DFT results

compound; symmetry; case; method; remark; result
Ru; P6₃/mmc, no. 194; Zr substituting for Ru at the unstable stacking fault for 1/3[-12-10] slip on (10-10); PBEsol on r2SCAN geometries; "not checked against measurements; the reference site may not be converged"; E_seg at the site nearest the fault plane, negative for binding -1.001 eV
CSi; P6₃mc, no. 186; C substituting for Si at the (0001) single Shockley-type stacking fault, (3,1) in Zhdanov notation,, polytype 4H, Zhdanov numbers along the outward normal of the Si face, net charge 0; PBEsol on rescaled r2SCAN geometries (VASP); not checked against measurements; "E_seg (site nearest the SF plane vs. bulk k site, negative = bound) 0.025 eV; segregation energy at the most favorable site near the fault (relative to the bulk cubic site, negative if bound) -0.009 eV"